amorphous oxide with a metal composition of In:Ga:Zn = 4:2:3, O atom (bonded to 3 In and 1 Zn at 1.87 to 2.27 Å), undefected host, quenched structure no. 1 | HSE06 on r2SCAN geometries (remark: such values missed their lab check; a learned potential made the glass) | ¹⁷O C_Q 1.44 MHz
amorphous oxide with a metal composition of In:Ga:Zn = 2:2:1, O atom (bonded to 1 In and 2 Ga at 1.83 to 2.17 Å), undefected host, quenched structure no. 6 | LAK on r2SCAN geometries (remark: such values missed their lab check; a learned potential made the glass) | ¹⁷O C_Q 4.43 MHz